r2SCAN+rVV10 predicts that NpRhRbSe₃ (P2₁/m, monoclinic) has a volume of 29.0 Å^3/atom. r2SCAN predicts that Al₂CaSiO₆ (C2/c, monoclinic) has a volume of 13.5 Å^3/atom.